LiNbO3 (R3c), (10-11) surface, LiNbO3-type structure, 16.9 Å slab, with a stepped cut in a cell of 5.50 × 9.11 Å at 94°; r²SCAN (remark: may depend on the slab's thickness; the slab may have begun to change phase, so it may depend on the thickness; may be a surface state); smaller of the 2 distinct ionization energies: 6.74 eV; ionisation potential, upper of its 2 distinct values: 7.72 eV
GaN (P63mc), cleavage through a sheet of interstitial Li in the (10-10) plane, wurtzite structure, 1.51 Li per nm² or 1 per 4 primitive cells of the plane, neutral cell, cut between atomic planes 1.84 Å apart, with Ga and N outermost on both sides, with Li on the relaxed surface after cleaving; r²SCAN (remark: may be a surface state); vacuum-referenced binding energy of the highest occupied state of the Li-bearing face: 3.47 eV
hafnium diselenide (HfSe₂) (P3̄m1, no. 164), (101̄0) surface plane, 1T polytype, 16.2 Å slab, relaxed in the 1×1 cell, cut between atomic planes 1.08 Å apart, with Se outermost on both sides; r2SCAN+rVV10 (remark: may be a surface state); ionization energy from the highest occupied level: 6.35 eV